Computed values

r2SCAN meta-GGA gives ZrRhCu2 in I-4m2 a CIELAB lightness of 80, an a* of -2, a yellowness (b*) of 2 and a metric chroma C*_ab of 3.
r2SCAN+rVV10 predicts that C16H14Cl2N2O2 in P-1 has a N 2p electron count per atom (filled states) of 3.3, a barycentre of the filled part of the N 2p band referenced to the valence band edge E_v of -4.52 eV, a Cl 3p electron count per atom (filled states) of 5.1 and a barycentre of the filled part of the Cl 3p band referenced to the valence band edge E_v of -3.37 eV.
r2SCAN+U gives EuMn7O12 in Im-3 a CIELAB lightness of 43, an a* of -1, a yellowness (b*) of -1 and a metric chroma C*_ab of 2.
r2SCAN meta-GGA predicts that Zr4NiRu3 in Pmmm has a V/N of 17.1 Å³/atom.
r2SCAN+SOC predicts that RbTaCl6 in R-3m has a VB spin splitting of 0.00 meV, a linear-in-k valence-band spin-splitting parameter of 0.00 eV Å, a spin-orbit-induced spin splitting in the conduction band of 0.00 meV and a spin-splitting parameter α of the conduction band of 0.00 eV Å.
HSE06 hybrid DFT gives CaMgSc4O8 in R3m a computed bandgap of 5.65 eV.
HSE06 hybrid DFT gives Lu2TiO5 in C2/c a computed bandgap of 4.67 eV.
r2SCAN meta-GGA gives TaNbVRu in F-43m a reflectance at 450 nm of 59 %, a reflectance at 550 nm of 64 %, a reflectance at 633 nm of 65 % and a reflectance at 650 nm of 63 %.
r2SCAN+rVV10 predicts that ordered Hg0.5Cd0.5Cl2 in C2/m has a heat of formation of -1.12 eV atom⁻¹.
r2SCAN+rVV10 predicts that KLa2CuS4 in Cmcm has a m_e* of 0.80 mₑ.
r2SCAN meta-GGA gives HfPtGa5 in P4/mmm an Im ε_inter at ħω = 0.5 eV of 66, an Im ε_inter at ħω = 0.75 eV of 48, an Im ε_inter at ħω = 1 eV of 38, an Im ε_inter at ħω = 1.25 eV of 32, an Im ε_inter at ħω = 1.5 eV of 22 and an Im ε_inter at ħω = 2 eV of 24.
r2SCAN meta-GGA predicts that Zr4FeSi in P4/mcc has a principal EFG component V_zz at the Si site of 4.53 ×10²¹ V/m² and an EFG asymmetry parameter η at the Si site of 0.00.
r2SCAN meta-GGA gives La3ScSi2 in Immm an Im ε_inter at ħω = 0.5 eV of 42, an Im ε_inter at ħω = 0.75 eV of 32, an Im ε_inter at ħω = 1 eV of 25, an Im ε_inter at ħω = 1.25 eV of 22, an Im ε_inter at ħω = 1.5 eV of 21 and an Im ε_inter at ħω = 2 eV of 18.
r2SCAN+rVV10 gives NaTlTiCl6 in P312 a m_e* in the ab plane of 5.6 mₑ and an electron effective mass m_e* along the c direction of 2.6 mₑ.
r2SCAN meta-GGA predicts that Nb2CrSi2 in P4/mbm has a resistivity–mean free path product along the worst axis of 29.0 ×10⁻¹⁶ Ω m² and a transport spin polarization of -6 %.
r2SCAN meta-GGA gives YbPtP in P-6m2 a principal EFG component V_zz at the P site of -3.39 ×10²¹ V/m² and an EFG asymmetry parameter η at the P site of 0.02.